{"formula": "RbTlZn2Sb2", "sg": "P-3m1", "case": "(11-20) surface, 9.0 Å film", "xc": "HSE06", "CBM depth below vacuum [eV]": 2.96}
{"formula": "Mg2ZrO4(0 1 0) slab", "sg": "#12", "case": "6.6 Å film", "xc": "MVS", "CBM depth below vacuum [eV]": 1.44}